DFT results

At the DD-RSH-CAM with spin-orbit coupling level, rhombohedral Si2AsH4 (R-3, rhombohedral) shows a calculated energy gap of 7.36 eV.

At the r2SCAN meta-GGA level, monoclinic Th5N4H8 (C2/c, monoclinic) shows a calculated energy gap of 1.90 eV.

At the HSE06 hybrid DFT level, CdZnGe2O6 (R-3) shows a calculated energy gap of 3.82 eV.

At the HSE06 hybrid DFT level, triclinic KZn8GaAl10S24 (P1, triclinic) shows a calculated energy gap of 4.10 eV.